HSE06 run on Al7BN8 in Cm, N(Al), site 4b at 0.26 0.25 0.51 finished: transition level above valence band (+2/+1) = 1.78 eV, transition level below conduction band (+2/+1) = 3.27 eV, transition level above valence band (+1/0) = 2.47 eV, transition level below conduction band (+1/0) = 2.59 eV, transition level above valence band (0/-1) = 2.74 eV, transition level below conduction band (0/-1) = 2.31 eV
r2SCAN with HSE06 band edges run on W2Ag3Na3O6F6 in R-3, Ni(W) finished: transition level above valence band (-1/-2) = 2.12 eV, transition level below conduction band (-1/-2) = 1.90 eV, transition level above valence band (-2/-3) = 3.16 eV, transition level below conduction band (-2/-3) = 0.86 eV, transition level above valence band (-3/-4) = 3.61 eV, transition level below conduction band (-3/-4) = 0.41 eV
DD-RSH-CAM run on α-SnSe in Pnma, Se vacancy (remark: further charges may be stable) finished: transition level above valence band (+2/0) = 0.60 eV, transition level below conduction band (+2/0) = 0.37 eV
HSE06 run on rhombohedral perovskite lanthanum aluminium oxide, V(O) finished: transition level above valence band (+2/+1) = 3.53 eV, transition level below conduction band (+2/+1) = 1.94 eV, transition level above valence band (+1/0) = 3.92 eV, transition level below conduction band (+1/0) = 1.54 eV
PBE0 run on baddeleyite-type hafnium(IV) oxide, Ba(Hf)-C(O) pair (remark: the host may rearrange around Ba_Hf–C_O(+4); Ba_Hf–C_O(+4) may not be converged) finished: transition level above valence band (+4/+2) = 2.75 eV
DD-RSH-CAM run on Ca2Sb2S5 in P2_1/c, Te(Sb), site 4e at 0.38 0.66 0.95 (remark: further charges may be stable) finished: transition level above valence band (+1/-1) = 1.48 eV, transition level below conduction band (+1/-1) = 0.91 eV, transition level above valence band (-1/-3) = 1.73 eV, transition level below conduction band (-1/-3) = 0.66 eV
r2SCAN with HSE06 band edges run on rutile SnO2 in P42/mnm, interstitial Cu finished: transition level above valence band (+3/+2) = 0.35 eV, transition level above valence band (+1/0) = 2.81 eV
r2SCAN with HSE06 band edges run on calcium difluoride (CaF2) in Fm-3m, vanadium substituting for Ca finished: transition level above valence band (0/-1) = 8.86 eV, transition level below conduction band (0/-1) = 0.59 eV
HSE06 run on luzonite-type GaIn3As4 in P-43m, V(As) finished: transition level above valence band (+1/0) = 0.58 eV, transition level below conduction band (+1/0) = 0.00 eV
HSE06 run on Cu2GaAlSe4 in I-42m, Sm on Cu's site (remark: further charges may be stable; 4f levels left out) finished: transition level above valence band (+2/0) = 1.03 eV, transition level below conduction band (+2/0) = 0.34 eV
r2SCAN run on amorphous AlN, Co on Al's site, mean over sites (remark: the same calculation in HSE06 failed its lab check in oxides; a learned potential made the glass) finished: transition level above valence band (0/-1) = 1.02 eV, transition level above valence band (-1/-2) = 2.84 eV
DD-RSH-CAM run on Ag3K3As2 in R-3m, Gd(Ag) (remark: 4f levels left out) finished: transition level above valence band (+2/+1) = 0.47 eV, transition level below conduction band (+2/+1) = 1.58 eV, transition level above valence band (+1/0) = 1.26 eV, transition level below conduction band (+1/0) = 0.78 eV